| formula | space group | case | functional | theoretical minimum vertical band gap [eV] |
|---|---|---|---|---|
| (010) K4ThO4 surface | C2/m, no. 12 | 5.6 Å thick | HSEsol+SOC | 1.482 |